First-principles data

[PBE+rVV10L] CaTi2O5 in Pmmn, No. 59, 15 GPa: harmonic average of the effective mass of holes over crystal directions = 1.883 m_e
[PBE] HfZrO4 in P-4m2, No. 115, [110]–[001] shear strain: +1.12% (remark: doubtful): harmonic average of the effective mass of holes over crystal directions = 1.309 m_e
[PBEsol] InGa3Al2N6 in R3, No. 146, +3% equibiaxial strain in (0001), other strain components zero: harmonic average of the effective mass of holes over crystal directions = 0.453 m_e, strain energy per atom = 27.31 meV/atom, mean in-plane stress σ∥ (positive = tensile) = 11.90 GPa
[PBE+D3(BJ)] 1T-HfS2, uniaxially strained by +2% along [1-100]: harmonic average of the effective mass of holes over crystal directions = 0.666 m_e, strain energy per atom = 3.622 meV/atom, uniaxial stress (+ tensile, − compressive) = 2.665 GPa
[PBE] CsMgF3 in Pm-3m, +1.5% uniaxial strain along [111]: harmonic average of the effective mass of holes over crystal directions = 1.447 m_e, strain energy per atom = 1.158 meV/atom, uniaxial stress (+ tensile, − compressive) = 1.595 GPa
[PBE+D3] InGa3P4 in Pm, No. 6: harmonic average of the effective mass of holes over crystal directions = 0.222 m_e
[GLLB-SC] GeSiO4 in C2, +1.6% biaxial strain in the (001) plane (remark: doubtful): harmonic average of the effective mass of holes over crystal directions = 4.348 m_e
[r²SCAN] YInAlN3 in P3m1, No. 156, (0001)-plane biaxial strain: -2%: harmonic average of the effective mass of holes over crystal directions = 0.693 m_e
[LDA] ZrSi2O6 in C222, No. 21, (100)-plane biaxial strain: -3% (remark: doubtful): harmonic average of the effective mass of holes over crystal directions = 2.321 m_e
[r2SCAN+D4] In3GaSe4 in P3m1, +1% biaxial strain in the (0001) plane: harmonic average of the effective mass of holes over crystal directions = 0.173 m_e
[PBE] Sn2HfGeAs4 in Cm, No. 8 (remark: doubtful: the gap is so narrow that the bands may be inverted): harmonic average of the effective mass of holes over crystal directions = 0.659 m_e
[PBE+D3] Cs2BaPbBr6 in P4/mmm: harmonic average of the effective mass of holes over crystal directions = 0.299 m_e
[PBE] Pb2ZrHfO6 in Pmm2, No. 25 (remark: doubtful): harmonic average of the effective mass of holes over crystal directions = 0.542 m_e
[PBE] ZrTiO4 in Pc, No. 7 (remark: doubtful): harmonic average of the effective mass of holes over crystal directions = 3.007 m_e
[BLYP] Sn3HfO8 in Pmmm, No. 47: harmonic average of the effective mass of holes over crystal directions = 1.609 m_e
[PBEsol] ZrSiO4 in F-43m, No. 216 (remark: doubtful): harmonic average of the effective mass of holes over crystal directions = 2.063 m_e
[rev-vdW-DF2] Mo3WS8 in Imm2: harmonic average of the effective mass of holes over crystal directions = 0.762 m_e
[LDA] matlockite-type SrFCl, uniaxially strained by -1.5% along [100]: harmonic average of the effective mass of holes over crystal directions = 1.384 m_e
[PBE] zinc-blende AlP in F-43m, +0.8% biaxial strain in the (110) plane: harmonic average of the effective mass of holes over crystal directions = 0.345 m_e, strain energy per atom = 1.376 meV/atom, mean in-plane stress σ∥ (positive = tensile) = 1.367 GPa
[PBE] CdZnSnO4 in Pmma, No. 51 (remark: doubtful): harmonic average of the effective mass of holes over crystal directions = 3.159 m_e
[PBE] GeHfO4 in P21, No. 4 (remark: doubtful): harmonic average of the effective mass of holes over crystal directions = 3.064 m_e
[r2SCAN+rVV10] SnGeSeTe in Pmc21, No. 26, (100)-plane biaxial strain: +1%: harmonic average of the effective mass of holes over crystal directions = 0.319 m_e, strain energy per atom = 0.592 meV/atom, mean in-plane stress σ∥ (positive = tensile) = 0.417 GPa
[LDA+U] BaPbSn2O6 in P4/mmm (remark: doubtful): harmonic average of the effective mass of holes over crystal directions = 1.380 m_e
[PBE] SnS, freestanding sheet: harmonic average of the effective mass of holes over crystal directions = 0.249 m_e
[r2SCAN+rVV10] GaAl2Sb3 in Imm2, No. 44: harmonic average of the effective mass of holes over crystal directions = 0.159 m_e
[r²SCAN] KScZr2O6 in Amm2: harmonic average of the effective mass of holes over crystal directions = 1.808 m_e
[PBE] MgCdZnS3 in P3m1, +1.2% biaxial strain in the (0001) plane: harmonic average of the effective mass of holes over crystal directions = 0.512 m_e, strain energy per atom = 1.927 meV/atom, mean in-plane stress σ∥ (positive = tensile) = 1.242 GPa
[r²SCAN] Lu2YSc3O9 in P3m1, No. 156, (0001)-plane biaxial strain: -3%: harmonic average of the effective mass of holes over crystal directions = 0.985 m_e, strain energy per atom = 22.90 meV/atom, mean in-plane stress σ∥ (positive = tensile) = -10.04 GPa
[PBE+D4] cubic LaAlO3 in Pm-3m, No. 221, (111)-plane biaxial strain: +1% (remark: doubtful): harmonic average of the effective mass of holes over crystal directions = 0.923 m_e
[GLLB-SC] Cd5HgS6 in P3m1, No. 156: harmonic average of the effective mass of holes over crystal directions = 0.417 m_e
[PBE] MgSO4 in Cmcm, +3.6% shear strain between [010] and [100] (remark: doubtful): harmonic average of the effective mass of holes over crystal directions = 2.232 m_e
[WC] rock-salt NaF: harmonic average of the effective mass of holes over crystal directions = 2.322 m_e